DFT results

compound & space group & system & method & EA [eV] \\
\hline
BaCuSi2P3 & P21/m & (001) surface, ending in Ba over 2 P, from the bulk band edges & HSE06 hybrid DFT & 1.1 \\
monoclinic YLiSiO$_{4}$ & P2$_{1}$/c & (12$\bar{1}$) surface plane, O-terminated, with O and 2 O beneath, from the bulk band edges & HSE06 hybrid DFT & 1.3 \\
hexagonal ScSrSi$_{4}$N$_{7}$ & P6$_{3}$mc & (10$\bar{1}$0) surface plane, N-terminated, with SrSi (out of SrScSi), 2 N, Sc (out of SrScSi), 2 Si, 2 N and Si$_{2}$N$_{3}$ beneath, from the bulk band edges & r2SCAN meta-GGA & 0.8 \\
tetragonal BeCdS$_{2}$ & I$\bar{4}$2d & (102) surface plane, S-terminated, with Cd$_{2}$Be$_{2}$S$_{2}$ beneath, from the bulk band edges & r2SCAN meta-GGA & 3.5 \\